Computed values

Calculations on the recoil ejection of HfF from the surface of monoclinic-phase HfO2 (-111), bare, then loaded with HF at 0.8 per square nanometre (kick along the outward normal to the group HfF as a whole with ligands that it shared with its neighbours, which has 6 Hf-O and 1 F-Hf bonds to the surface and whose Hf lies 1.71 Å below the highest atom, 1.31 nm² cell at 0 K, one trajectory after a recoil of 16.88 eV, the departing fragment being the kicked atoms with any ligands that hung on them, less any that have broken away) with r2SCAN molecular dynamics (remark: may be off, as the trajectory didn't conserve energy well) yield a rise of the departing fragment (at 162.01 fs) of 3.50 Å, a rise of the departing fragment (at 229.96 fs) of 4.00 Å and a rise of the departing fragment (at 333.13 fs) of 4.50 Å.